InHg2AgSe2S2 [Cm] was studied in DFT (PBEsol) (remark: without LO-TO splitting), where its ω_max(Γ) equals 280 1/cm.